Computed values

Calculations on the (EtCp)Rh(CO)2 + HCl gas-phase protolysis to RhCl(CO)<sub>2</sub> + EtCpH (EtCpH: 1-ethylcyclopentadiene) with r2SCAN-D4//ωB97X-D3(BJ) (remark: the same calculation in ωB97M-V missed its lab check on transition metals' reaction enthalpies) yield a heat of reaction ΔH at 298 K of 99.6 kJ/mol.
With CCSD(T)//ωB97X-D3(BJ), we obtain for the gas-phase dissociative electron attachment e⁻ + ZnCl2(OMe2) → ZnCl(OMe2) + Cl⁻ (remark: not checked against measurements) a thermochemical threshold E<sub>th</sub>(0 K) of 1.19 eV.
With PBE0-D3(BJ) on r2SCAN+rVV10 geometries, we obtain for amorphous GeSe (over 5 cells of 104 atoms) (remark: a learned potential made the glass) a calculated median Γ–Γ gap including band-tail levels of 1.92 eV.
Calculations on Ce on Zr's site in HfZrO4 [P-1] (an ordered alloy, in the growth that favours it most, with chemical potentials relative to the elements of -8.97 eV for Ce and -9.04 eV for Zr) with r2SCAN with HSE06 band edges (remark: not checked against measurements) yield a defect formation energy of the 0 charge state for E<sub>F</sub> at the valence band edge of 0.88 eV, a defect formation energy of the -1 charge state for E<sub>F</sub> at the valence band edge of 4.64 eV and a defect formation energy E^f for a mid-gap Fermi level of 0.88 eV.
Calculations on solid Zr(iPr-amd)2Cl2 (crystal of discrete molecules packed in P21/c, 8 f.u. in the primitive cell) with rev-vdW-DF2 (remark: this method missed its lab check on differences between like compounds; this functional's sublimation energies depend on the pseudopotentials) yield a magnitude of the static lattice energy (vibrations neglected) of 139.7 kJ/mol, an estimated sublimation enthalpy ΔH<sub>sub</sub> at 298 K (static ΔE<sub>sub</sub> − 2RT) of 134.7 kJ/mol, a cohesive energy of the crystal relative to unrelaxed molecules of 154.1 kJ/mol and a conformational energy change from the in-crystal to the relaxed gas-phase geometry of -14.4 kJ/mol.
With optB86b-vdW on r2SCAN geometries, we obtain for Zn on Nb's site in Nb [Im-3m] (remark: not checked against measurements) an E<sub>sol</sub>(Zn) vs. bulk Zn of 0.02 eV.
With r2SCAN+rVV10, we obtain for the ligand transfer F* + Zn(acac)2 → acac* + ZnF(acac), which hands acac to a top Zn atom (originally bonded to 4 F and 1 O) on fluorinated hexagonal wurtzite (P6_3mc) ZnO(10-10) with 11.9 F/nm² (1.34 nm² surface cell) (remark: not checked against measurements; the surface is metastable, as it has a lower form) a relative energy of the most stable bound configuration found, referenced to the separated reactants of -2.37 eV and a reaction energy from the strongest-bound state located to the separated products of 2.42 eV.
With r²SCAN, we obtain for an H atom (of a hydroxyl; nearest O at 0.970 and 2.51 Å; its O has Ga at 1.95 Å (which has 3 O), Zn at 2.05 Å (4 O)) at interstitial H (charge -1; as a hydroxyl; nearest metals Ga at 2.5 Å, Zn at 2.6 Å, Zn at 2.7 Å, Ga at 2.7 Å and Ga at 3.6 Å) in amorphous Ga-Zn mixed oxide with a molar Ga-to-Zn ratio of 1:1 (remark: such values missed their lab check, which had only other elements; a learned potential made the glass; metals trap two of the electrons; includes a lasting rearrangement of the glass) a NQCC C_Q for ²H of 0.290 MHz and a quadrupolar asymmetry of 0.04.
Calculations on an O atom (bonded to 4 In; 2.88 Å from the defect) at interstitial H (charge +1; as a hydroxyl; nearest metals Zn at 2.4 Å, Zn at 2.5 Å, Zn at 2.5 Å, In at 2.6 Å and Zn at 2.6 Å) in amorphous In-Zn mixed oxide with a molar In-to-Zn ratio of 1:2 with HSE06 on r2SCAN geometries (remark: such values missed their lab check; a learned potential made the glass) yield a ¹⁷O quadrupole coupling C_Q (eQV_zz/h) of 1.91 MHz.
Calculations on [Au(CH<sub>3</sub>N<sub>5</sub>)<sub>2</sub>(OH)<sub>2</sub>]+ in aqueous media (square planar, singlet, ligand bound by 2 ring N, protonated at ring N ×2; ligand, in any protonation state: 5-aminotetrazolate) with B3LYP-D4/C-PCM with no outer waters yield an O-H bond distance (most positive H) of 0.972 angstrom, an E<sub>ZPE</sub> of 418.5 kJ/mol and a CN(Au) of 4.
With PBE0-D3(BJ)//ωB97X-D3(BJ), we obtain for an intermediate of the gas-phase ligand exchange Co(acac)2 + AlH(CH3)2 → CoH(acac) + Al(acac)(CH3)2 (quartet, with both the old and the new bonds; acac: acetylacetonate) (remark: not checked against measurements) an enthalpy change from the free reactants at 298 K of -132.6 kJ/mol.
Calculations on the Te<sub>Si</sub>–Te<sub>Si</sub> pair in c-elemental silicon (charge 0, atom: Si with 3 Si at 2.33 to 2.34 Å and 1 Te at 2.58 Å, 2.6 Å from the defect) with r2SCAN ΔSCF (remark: such values missed their lab check; one k-point can split like atoms by about 0.3 eV; the frozen core may make Si's shifts 10 to 20% too large; less sure, as charge may have moved towards the hole) yield a Si 2p core-level shift relative to the perfect crystal of 0.45 eV and a ΔE<sub>B</sub>(Si 2p) due to final-state effects (vs. the pristine host) of -0.23 eV.